Simulation summary

Calculations on monoclinic Ca5 Sr1 Te6 (C2/m) with r2SCAN+rVV10 yield a stiffness coefficient c44 of 33.6 GPa, a stiffness coefficient c55 of 33.7 GPa, a stiffness coefficient c66 of 26.7 GPa, a stiffness coefficient c15 of -9.9 GPa, a stiffness coefficient c25 of 9.8 GPa and a stiffness coefficient c35 of -0.1 GPa. Calculations on TiCl3 (C2/c) with r2SCAN+U+rVV10 yield a stiffness coefficient c46 of -1.2 GPa. With r2SCAN+rVV10, we obtain for CaMn2Sb2 (P-3m1) a stiffness coefficient c11 of 88.4 GPa, a stiffness coefficient c12 of 31.3 GPa, a stiffness coefficient c13 of 28.7 GPa, a stiffness coefficient c33 of 81.5 GPa, a stiffness coefficient c44 of 29.7 GPa and a stiffness coefficient c14 of 8.7 GPa. Calculations on Ca3Mg2Ga (Cmmm) with DFT (r2SCAN) yield a stiffness coefficient c11 of 58.9 GPa, a stiffness coefficient c12 of 8.0 GPa, a stiffness coefficient c13 of 27.1 GPa, a stiffness coefficient c22 of 61.8 GPa, a stiffness coefficient c23 of 23.9 GPa and a stiffness coefficient c33 of 37.6 GPa. Calculations on IrCu2 (C2/m) with DFT (r2SCAN) yield a stiffness coefficient c46 of -18.7 GPa. Calculations on orthorhombic Au1 O1 Se1 Y1 (Cmme) with DFT (r2SCAN) yield a stiffness coefficient c44 of 20.1 GPa, a stiffness coefficient c55 of 37.6 GPa and a stiffness coefficient c66 of 45.7 GPa. Calculations on triclinic Fe1 O6 W1 Zn2 (P1) with r2SCAN+U yield a stiffness coefficient c11 of 276 GPa, a stiffness coefficient c12 of 136 GPa, a stiffness coefficient c13 of 108 GPa, a stiffness coefficient c22 of 240 GPa, a stiffness coefficient c23 of 101 GPa and a stiffness coefficient c33 of 229 GPa. Calculations on orthorhombic Gd1 Ge2 Ni1 (Cmcm) with DFT (r2SCAN) yield a stiffness coefficient c11 of 153 GPa, a stiffness coefficient c12 of 77.4 GPa, a stiffness coefficient c13 of 67.8 GPa, a stiffness coefficient c22 of 177 GPa, a stiffness coefficient c23 of 102 GPa and a stiffness coefficient c33 of 160 GPa. Calculations on Li2Si (R-3m) with DFT (r2SCAN) yield a stiffness coefficient c11 of 69.6 GPa, a stiffness coefficient c12 of 19.8 GPa, a stiffness coefficient c13 of 5.8 GPa, a stiffness coefficient c33 of 103 GPa, a stiffness coefficient c44 of 22.7 GPa and a stiffness coefficient c14 of 1.9 GPa. With DFT (r2SCAN), we obtain for orthorhombic Co1 Fe14 Si1 (Cmmm) a stiffness coefficient c44 of 46.0 GPa, a stiffness coefficient c55 of 109 GPa and a stiffness coefficient c66 of 118 GPa. With DFT (r2SCAN), we obtain for cubic Al1 Au2 Zr3 (Fd3̄m) a stiffness coefficient c11 of 175 GPa, a stiffness coefficient c12 of 110 GPa and a stiffness coefficient c44 of 57.1 GPa. Calculations on monoclinic O5 P1 Sb1 (C2/c) with DFT (r2SCAN) yield a stiffness coefficient c46 of 1.3 GPa. With DFT (r2SCAN), we obtain for UCoB4 (Pbam) a stiffness coefficient c44 of 164 GPa, a stiffness coefficient c55 of 164 GPa and a stiffness coefficient c66 of 236 GPa. Calculations on monoclinic Ag1 In1 O8 S2 (C2/m) with DFT (r2SCAN) yield a stiffness coefficient c11 of 75.5 GPa, a stiffness coefficient c12 of 38.7 GPa, a stiffness coefficient c13 of 24.8 GPa, a stiffness coefficient c22 of 140 GPa, a stiffness coefficient c23 of 45.1 GPa and a stiffness coefficient c33 of 63.0 GPa. With r2SCAN+rVV10, we obtain for C10H8MnN6O4S2 (P-1) a stiffness coefficient c44 of 7.1 GPa, a stiffness coefficient c55 of 7.3 GPa, a stiffness coefficient c66 of 9.2 GPa, a stiffness coefficient c14 of -2.0 GPa, a stiffness coefficient c15 of 0.1 GPa and a stiffness coefficient c16 of -2.2 GPa. Calculations on Pt5Sb (Cmmm) with DFT (r2SCAN) yield a stiffness coefficient c11 of 256 GPa, a stiffness coefficient c12 of 228 GPa, a stiffness coefficient c13 of 209 GPa, a stiffness coefficient c22 of 254 GPa, a stiffness coefficient c23 of 194 GPa and a stiffness coefficient c33 of 270 GPa. With DFT (r2SCAN), we obtain for orthorhombic Ag1 Mg1 Sc3 (Cmcm) a stiffness coefficient c11 of 98.6 GPa, a stiffness coefficient c12 of 53.8 GPa, a stiffness coefficient c13 of 37.5 GPa, a stiffness coefficient c22 of 76.7 GPa, a stiffness coefficient c23 of 56.6 GPa and a stiffness coefficient c33 of 98.4 GPa. Calculations on Sr2ScGaS5 (Cmc21) with DFT (r2SCAN) yield a stiffness coefficient c11 of 124 GPa, a stiffness coefficient c12 of 28.1 GPa, a stiffness coefficient c13 of 31.0 GPa, a stiffness coefficient c22 of 73.0 GPa, a stiffness coefficient c23 of 41.1 GPa and a stiffness coefficient c33 of 74.3 GPa. Calculations on monoclinic As4 Cu3 K2 O12 (C2/m) with DFT (r2SCAN) yield a stiffness coefficient c11 of 72.7 GPa, a stiffness coefficient c12 of 39.3 GPa, a stiffness coefficient c13 of 24.1 GPa, a stiffness coefficient c22 of 212 GPa, a stiffness coefficient c23 of 34.2 GPa and a stiffness coefficient c33 of 47.8 GPa. With DFT (r2SCAN), we obtain for LaMg3Sn2 (C2/m) a stiffness coefficient c44 of 20.7 GPa, a stiffness coefficient c55 of 18.1 GPa, a stiffness coefficient c66 of 25.3 GPa, a stiffness coefficient c15 of -7.3 GPa, a stiffness coefficient c25 of 11.3 GPa and a stiffness coefficient c35 of 2.2 GPa. Calculations on monoclinic La1 O15 Sr4 Ti5 (C2/m) with r2SCAN+U yield a stiffness coefficient c11 of 347 GPa, a stiffness coefficient c12 of 113 GPa, a stiffness coefficient c13 of 112 GPa, a stiffness coefficient c22 of 337 GPa, a stiffness coefficient c23 of 115 GPa and a stiffness coefficient c33 of 341 GPa. With DFT (r2SCAN), we obtain for Sc2Cu5Al5 (Pmmm) a stiffness coefficient c11 of 252 GPa, a stiffness coefficient c12 of 58.0 GPa, a stiffness coefficient c13 of 69.1 GPa, a stiffness coefficient c22 of 215 GPa, a stiffness coefficient c23 of 60.9 GPa and a stiffness coefficient c33 of 207 GPa. Calculations on monoclinic Pd1 Pt1 Zn1 (Pm) with DFT (r2SCAN) yield a stiffness coefficient c46 of 15.7 GPa. Calculations on Y2MgCrO6 (P-1) with r2SCAN+U yield a stiffness coefficient c45 of 7.1 GPa, a stiffness coefficient c46 of -6.2 GPa and a stiffness coefficient c56 of 2.3 GPa.